## tetragonal Bi2Ba5OSe (space group P4/mmm), lattice fixed to that of Ba5Bi2OTe
DFT (r2SCAN) results
CBM effective mass: 0.27 m_e

## monoclinic Ni2SnSeS2 (space group C2/m)
vdW-DF2 results
remark: doubtful: it includes the strain energy of another functional's geometry
formation energy: -0.28 eV/atom

## tetragonal Sn4AgAu15 (space group P4/mmm)
DFT (LDA) results
remark: doubtful: it includes the strain energy of another functional's geometry
formation energy: -0.02 eV/atom

## cubic CaF2 (space group Fm-3m), under uniaxial strain of -0.5% in the [111] direction
DFT (r2SCAN) results
CBM effective mass: 0.56 m_e

## IrCo2 (space group P-3m1)
DFT-PBEsol results
formation energy: 0.07 eV/atom

## tetragonal Al2NaLiSe4 (space group I-42m)
DFT (r2SCAN) results
CBM effective mass: 0.24 m_e

## Mn5CuGe2 (space group Amm2), -3% uniaxial strain along [010]
hybrid DFT (HSE06) results
magnetic moment per atom: 2.46 μB/atom

## rhombohedral Al5Mo (space group R32)
WC results
D(E) averaged from about 0.2 eV below to about 0.2 eV above EF: 0.271 states/eV per atom